Computed values

Mg2Y3Al [P-3m1, trigonal] (at the lattice parameters of Mg2Y3In) was studied in WC, where its DOS near EF (about ±0.2 eV) equals 0.979 states/eV per atom.

Within PET-OMat-S (machine-learned potential), BAl3P4 [Amm2, orthorhombic] is found to have a volume of 18.5 Å^3/atom.

Co7Pd [P-6m2, hexagonal] was studied in MACE-MPA-0 (machine-learned potential), where its volume equals 11.5 Å^3/atom.

Within HSE06, Cd2FeHgTe4 [Pmm2, orthorhombic] (uniaxial [010] strain of +2.25%, laterally clamped) is found to have a nearest-neighbor distance averaged over all atoms of 2.788 angstrom, a minimum first-shell coordination distance d_min of Hg of 2.850 angstrom and a longest center-to-vertex distance in the Hg coordination polyhedron of 2.867 angstrom.

chloranil (C6Cl4O2) (pressure: 3 GPa) was studied in SevenNet-l3i5+D3(BJ) (machine-learned potential), where its frequency of the lowest Γ-point optical mode (negative values denote imaginary frequencies) equals 33.73 cm⁻¹.

Within TM, NiPd [Pmma, orthorhombic] (pressure: 9 GPa) is found to have a net magnetic moment μ of 0.54 μB per atom.

CaPb2Te3 [Immm, orthorhombic] (+0.5% strain applied along the [010] axis) was studied in PBEsol, where its reciprocal of the direction-averaged inverse hole effective mass equals 0.149 m_e, its E_strain equals 0.249 meV/atom and its uniaxial stress σ (positive in tension) equals 0.557 GPa.

Within MACE-MPA-0+D3(BJ) (machine-learned potential), AgIrS2 [P-3m1] is found to have a frequency of the lowest Γ-point optical mode (negative values denote imaginary frequencies) of 19.70 cm⁻¹.

Within TPSS, marcasite iron disulphide [Pnnm, orthorhombic] (+1.2% strain applied along the [010] axis) is found to have a calculated Eg (direct) of 1.361 eV.

wolframite-type indium orthovanadate [P2/c, monoclinic] was studied in PBEsol, where its reciprocal of the direction-averaged inverse hole effective mass equals 1.130 m_e.

Within HSEsol, BaAgAl3 [I4mm, tetragonal] is found to have a DOS near EF (about ±0.2 eV) of 0.373 states/eV per atom.

C2H5N3O3 [Cc, monoclinic] (pressure: 1 GPa) was studied in rVV10, where its electron effective mass equals 2.24 m_e.

Within PET-OMat-S (machine-learned potential), Co8Cu [I4/mmm, tetragonal] (remark: without LO-TO splitting) is found to have a top zone-centre optical mode of 259 cm⁻¹.

BaMgAg2V2O8 [P-3, trigonal] was studied in LAK, where its reciprocal of the direction-averaged inverse hole effective mass equals 2.210 m_e.

Within r2SCAN, CsTlNaYCl6 [F-43m, cubic] is found to have a ΔEf of -2.21 eV atom⁻¹.

CrRh3 [Pm-3m, cubic] (tetrahedral magnetic structure) was studied in PBEsol, where its net magnetic moment μ equals 0.00 μB per atom.